## HgH10C6O2 (P21/c)
r2SCAN+rVV10 results
remark: no self-trapped carrier was found
hole self-trapping energy: 0.00 eV

## MgTe2O5 (Pbcn)
r2SCAN meta-GGA results
remark: no self-trapped carrier was found
hole self-trapping energy: 0.00 eV

## monoclinic hafnium oxide (P21/c, #14)
r2SCAN meta-GGA results
hole self-trapping energy: 0.399 eV
depth of the self-trapped hole's level: 1.31 eV

## ordered Mg0.5Zn0.5S (P-4m2, #115)
r2SCAN meta-GGA results
remark: no self-trapped carrier was found
hole self-trapping energy: 0.00 eV

## ScInTe3 (R3m, #160)
r2SCAN+rVV10 results
remark: no self-trapped carrier was found
hole self-trapping energy: 0.00 eV

## Zn2InPN4 (Pmn21, #31)
r2SCAN meta-GGA results
remark: no self-trapped carrier was found
hole self-trapping energy: 0.00 eV

## MgZn4S5 (P3m1)
r2SCAN meta-GGA results
remark: no self-trapped carrier was found
hole self-trapping energy: 0.00 eV

## Ti3GeO8 (P2/m, #10)
r2SCAN meta-GGA results
hole self-trapping energy: 0.143 eV
depth of the self-trapped hole's level: 0.90 eV